## coincidence interface of Si-terminated CoSi2(111) with Ti(0001), 7:12 interface supercell, azimuthal rotation 10.9°, misfit strain of -2.2% and -2.2% taken up by Ti
GGA-PBEsol results
remark: not checked against measurements; an idealized interface; the partner has distorted; the interface was relaxed in a higher electronic state; its electronic or magnetic state is unsure
work of separation for cohesive failure in the CoSi$_2$, leaving its interfacial layer bonded to the other side: 3.47 J/m^2